Ru(CH3CH)_ads → Ru_ads + CH3CH_ads on ruthenium (0001)
functional: harmonic transition-state theory on rev-vdW-DF2
remark: this method missed its lab check on barriers
lg(k_fwd/s⁻¹) at 200 °C: 9.8
lg(k_fwd/s⁻¹) at 300 °C: 10.4
lg(k_fwd/s⁻¹) at 400 °C: 10.8
log10 of the reverse rate constant in s⁻¹ at 300 °C, per site at unit coverages: 8.3